PBEsol run on orthorhombic intermetallic CrRh (Cmmm), (1 0 0) facet, film thickness 8.6 Å finished: density of electronic states g(E) within roughly 0.2 eV on either side of the Fermi level = 1.420 states/eV per atom
r²SCAN run on tetragonal intermetallic ScFeAl₂ (P4/mmm) finished: density of electronic states g(E) within roughly 0.2 eV on either side of the Fermi level = 0.417 states/eV per atom, ⟨vF⟩ = 4.287 10⁵ m/s, spin polarisation in the vicinity of the Fermi level = 5.19 %, maximum local spin moment = 2.341 μB